Simulation summary

CrRhSbO6 in P42nm; r2SCAN+U; m* of holes parallel to the (001) plane 1.8 m_e; hole effective mass along the c axis 4.9 m_e
Sc₅CoRh₂ in Pbam, #55; DFT (r2SCAN); occupation n_3d per Sc atom 1.9; normalized first moment of the occupied Sc 3d projected density of states about EF -1.84 eV; occupation n_3d per Co atom 7.9; normalized first moment of the occupied Co 3d projected density of states about EF -1.90 eV; occupation n_4d per Rh atom 8.4; normalized first moment of the occupied Rh 4d projected density of states about EF -2.70 eV
Ca₃Cu₄Ga₂ in C2/m, #12; DFT (r2SCAN); partial DOS of Ca 3d states at EF per eV and Ca atom 0.37; partial DOS of Cu 3d states at EF per eV and Cu atom 0.12; partial DOS of Ga 4s states at EF per eV and Ga atom 0.030; partial DOS of Ga 4p states at EF per eV and Ga atom 0.75
CsYCoSe₃ in Cmcm, #63; r2SCAN+rVV10; convex hull distance ΔE_hull 0.0 meV/atom; cohesive energy (E_coh) 4.51 eV/atom; D_calc 4.90 g/cm^3
GaTaO₄ (gallium orthotantalate) in I4₁md, #109; DFT (r2SCAN); m* of holes parallel to the (001) plane 1.8 m_e; hole effective mass along the c axis 2.3 m_e
H₅As₃O₁₀ (triarsenic acid) in P1̄, #2; r2SCAN+rVV10 shifted to the HSE06 gap; long-wavelength limit of the optical refractive index n∞ 1.70; ε∞ 2.90; optical constant n at 589 nm 1.72; long-wavelength birefringence 0.072; Δn(589 nm) 0.075; Vd 55
Ca2LaNi3Pt6 in R-3m; DFT (r2SCAN); La local moment -0.04 μB; Pt local moment 0.09 μB
Ag₂VBr₆ in C2/c, #15; r2SCAN+U+rVV10; V local moment 1.11 μB